Computed values

Task: estimate the r²SCAN result for Mn2CuAl3 (P-3m1) (no spin).
Answer: formation energy 0.00 eV/atom

Q: What does r²SCAN give for Nb2V5Cu3 (Amm2)?
A: The formation energy is 0.03 eV/atom.

Task: estimate the r²SCAN result for ScTcO4 (I41md).
Answer: mass per unit volume 5.01 g/cc, signed distance to the hull of all other phases (positive above) 26 meV/atom and atomization energy per atom 6.10 eV/atom

Task: estimate the r²SCAN result for monoclinic InHf3N5 (C2/m, monoclinic).
Answer: calculated band gap 1.16 eV